[r2SCAN] MgMnO3 (space group R-3): ρ_calc = 4.39 g/cm³, E_compound − E_competing phases = -6 meV atom⁻¹, E_coh = 5.15 eV per atom
[r2SCAN] CuNpTe2 (space group P21/c): ρ_calc = 8.51 g/cm³, E_coh = 4.12 eV per atom
[r2SCAN] ZnBe3Te4 (space group I-42m): ρ_calc = 5.20 g/cm³, E_compound − E_competing phases = 10 meV atom⁻¹, E_coh = 3.22 eV per atom
[r2SCAN+rVV10] double perovskite La2MgZrO6: ρ_calc = 6.19 g/cm³, E_compound − E_competing phases = -4 meV atom⁻¹, E_coh = 7.00 eV per atom
[r2SCAN+rVV10] pyrite-type MgTe2: ρ_calc = 5.31 g/cm³, E_compound − E_competing phases = -27 meV atom⁻¹, E_coh = 2.97 eV per atom
[r2SCAN] TmCoGe (space group Pnma): ρ_calc = 9.80 g/cm³, E_compound − E_competing phases = -6 meV atom⁻¹, N(EF) = 0.38 per eV per atom
[r2SCAN] Fe3Co2 (space group R-3m): ρ_calc = 8.27 g/cm³, E_compound − E_competing phases = 33 meV atom⁻¹, E_coh = 4.85 eV per atom, N(EF) = 0.42 per eV per atom
[r2SCAN] Co2Al2Si (space group P-3m1): ρ_calc = 5.26 g/cm³, E_compound − E_competing phases = 31 meV atom⁻¹, E_coh = 4.71 eV per atom, N(EF) = 0.59 per eV per atom
[r2SCAN] La2Fe2S5 (space group Cmc21): ρ_calc = 4.90 g/cm³, E_compound − E_competing phases = 23 meV atom⁻¹, E_coh = 5.17 eV per atom; vs measured: density 4.76 g/cm³ (directly measured density)
[r2SCAN] Zn2Al4Si5O18 (space group Cccm): ρ_calc = 2.83 g/cm³, E_compound − E_competing phases = 44 meV atom⁻¹, E_coh = 6.08 eV per atom
[rev-vdW-DF2] 1H-CaAlSi (space group P-6m2): ρ_calc = 2.40 g/cm³, E_compound − E_competing phases = 2 meV atom⁻¹, N(EF) = 0.34 per eV per atom
[r2SCAN+D4] AlSiSe3 (space group P-31m): ρ_calc = 4.23 g/cm³, E_compound − E_competing phases = 2 meV atom⁻¹
[r2SCAN+U] BaNi2F6 (space group Pnma): ρ_calc = 4.89 g/cm³, E_compound − E_competing phases = 32 meV atom⁻¹
[r2SCAN] Sc5Ir3 (space group P63/mcm): ρ_calc = 8.72 g/cm³, E_compound − E_competing phases = 42 meV atom⁻¹, E_coh = 6.07 eV per atom, N(EF) = 0.66 per eV per atom
[r2SCAN] Mg3Ru2O9 (space group P-1): ρ_calc = 4.37 g/cm³, E_compound − E_competing phases = 133 meV atom⁻¹, E_coh = 4.79 eV per atom
[r2SCAN+U] BaSr2Y2Cu2PtO10 (space group Cm): ρ_calc = 6.51 g/cm³, E_compound − E_competing phases = 14 meV atom⁻¹